Simulation summary

1. LaF2I (R-3m), +1.5% biaxial strain in the (0001) plane: rev-vdW-DF2 strain energy Es 4.701 meV atom⁻¹, mean in-plane stress σ∥ (positive = tensile) 2.185 GPa